First-principles data

## a-InGaZnO4 (cooling rate 270 K/ps), O atom (bonded to 1 In and 2 Ga; 2.93 Å from the defect) at interstitial H (charge -1; as H on metal; nearest metals In at 1.7 Å, Zn at 3.0 Å, Ga at 3.2 Å, Zn at 3.4 Å and Zn at 3.5 Å)
HSE06 on r²SCAN geometries results
remark: such values missed their lab check; a learned potential made the glass; usually not the lowest form at this charge
¹⁷O quadrupolar coupling constant C_Q: 4.00 MHz